DFT results

Compound	Space group	Theory	Energy of formation [eV per atom]
tetragonal As3 Ge1 In1 Zn1	I4̄2d	r2SCAN	-0.26